Simulation summary

[r2SCAN+rVV10, from the optical spectrum] CsPd2Sb in P6_3/mmc: Drude plasma energy ħω_p = 4.63 eV
[r2SCAN+rVV10, from the optical spectrum] Ti2ZnN in Cmcm: Drude plasma energy ħω_p = 3.10 eV
[r2SCAN, from the optical spectrum] Cr3S4-type FeTi2S4 in C2/m: Drude plasma energy ħω_p = 2.13 eV
[r2SCAN, from the optical spectrum] Nd2IrAg in P2_1/m, wavelength: 300, thickness: 10: Drude plasma energy ħω_p = 3.68 eV
[r2SCAN+rVV10, from the optical spectrum] PbSn3 in P-4m2: Drude plasma energy ħω_p = 1.65 eV
[r2SCAN+rVV10, from the optical spectrum] BiPt2Te3 in P-3m1, wavelength: 633, thickness: 10: Drude plasma energy ħω_p = 4.61 eV
[r2SCAN+rVV10, from the optical spectrum] Sr6Bi3O in Cmc21: Drude plasma energy ħω_p = 1.58 eV
[r2SCAN, from the optical spectrum] Zr4Pd2N in Fd-3m, wavelength: 633, thickness: 10: Drude plasma energy ħω_p = 2.05 eV